Task: estimate the PBEsol result for Ta₂WMoP₄ (11-20) (P-6m2, No. 187) (d_slab = 6.5 Å).
Answer: γ_surf 2.7 J m-2

Task: estimate the PBEsol result for Zr₂Co₂Sn (100) (Cmmm, No. 65) (d_slab = 3.9 Å).
Answer: γ_surf 1.9 J m-2